## alpha-FeP4 [P21/c], H_i center
r2SCAN with HSE06 band edges results
charge-state transition level (+/-) referenced to the VBM: 1.42 eV
charge-state transition level (+/-) under the CBM: 0.62 eV

## Ca2TiSnSi2O10 [P-1], V_Si center
r2SCAN with HSE06 band edges results
remark: further charges may be stable
no. of unpaired e⁻ (charge +3): 1
no. of unpaired e⁻ (charge +2): 0.00
no. of unpaired e⁻ (charge +1): 1
no. of unpaired e⁻ (charge 0): 0.00
no. of unpaired e⁻ (charge -1): 1
no. of unpaired e⁻ (charge -3): 1

## GaAlN2 [Pmc21], N vacancy, site 2b at 0.5 0.34 0.87
r2SCAN with HSE06 band edges results
remark: further charges may be stable
charge-state transition level (0/-) referenced to the VBM: 4.19 eV
charge-state transition level (0/-) under the CBM: 0.19 eV

## Cd2(SO4)(OH)2 [C2/c], V on Cd's site, in the growth that favours it most
r2SCAN with HSE06 band edges results
formation energy for EF in the middle of the band gap: 0.87 eV

## Ge(SO3)2(10-1) [P21/c], terminated by O over O and O
DFT (r2SCAN) results
occupied surface-state energy relative to the VBM: 0.69 eV
isotropic surface stress f (tensile positive): 0.3 N/m

## RbCdZrF7 [Cmcm], (010) surface, ending in half a plane of Rb over F, from the bulk band edges
hybrid DFT (HSE06) results
ionisation energy: 8.4 eV

## Bi3InO6 [R-3]
r2SCAN with HSE06 band edges results
EC − EF at the n-type dopability limit: 1.11 eV

## Mg0.875Ni0.125S [Fm-3m], random alloy
DFT (r2SCAN) results
ΔH_mix: 22.2 meV per atom
regular solution parameter Ω: 0.406 eV per shared site
net spin magnetic moment per atom: 0.00 μ_B/atom
crystal density: 2.93 g/cm^3
departure of the cell volume from Vegard's law (positive if larger): 0.4 %

## CuAu-type In0.5Ga0.5As, H_i–S_As center, long-range-ordered alloy
hybrid DFT (HSE06) results
complex binding energy for Fermi energy at the valence band edge (positive if bound): -0.32 eV
complex binding energy for Fermi energy at mid-gap (positive if bound): -0.24 eV
complex binding energy for Fermi energy at the conduction band edge (positive if bound): 0.38 eV
complex binding energy for neutral pair from neutral constituents (positive if bound): 0.38 eV

## MgZnSi2As4(001) [I-4], terminated by half a layer of MgSi over 2 As, from the bulk band edges
DFT (r2SCAN) results
electron affinity: 3.0 eV

## NbGe2 [P6222], neutral Ge vacancy, Ge-rich
DFT (r2SCAN) results
energy of formation with atoms fixed at their unrelaxed positions: 1.94 eV
change in total magnetic moment: 0.0 μ_B

## Li2HfO3 [C2/c], Cl on O's site, site 8f at 0.23 0.42 0.51
r2SCAN with HSE06 band edges results
charge-state transition level (+/0) referenced to the VBM: 5.52 eV
charge-state transition level (+/0) under the CBM: 0.50 eV

## Na2Li(NH2)3 [P42/m], V_N center, Wyckoff site 8k, x = 0.2, y = 0.72, z = 0.34
hybrid DFT (HSE06) results
remark: further charges may be stable
charge-state transition level (+/0) referenced to the VBM: 3.96 eV
charge-state transition level (+/0) under the CBM: 0.03 eV

## scheelite SrWO4
DFT (r2SCAN) results
NN W–O separation: 1.79 Å
NN Sr–O separation: 2.58 Å

## Ag2SnGeS4 [Pmn21], Sn_Ge center
r2SCAN with HSE06 band edges results
charge-state transition level (0/2-) referenced to the VBM: 1.83 eV
charge-state transition level (0/2-) under the CBM: 0.36 eV

## C8H8O2 [P21/c], V_H center, crystallographic site 4e, x/a = 0.39, y/b = 0.67, z/c = 0.68
r2SCAN+rVV10 with HSE06 band edges results
charge-state transition level (+/0) referenced to the VBM: 1.24 eV
charge-state transition level (+/0) under the CBM: 2.45 eV
charge-state transition level (0/-) referenced to the VBM: 1.90 eV
charge-state transition level (0/-) under the CBM: 1.79 eV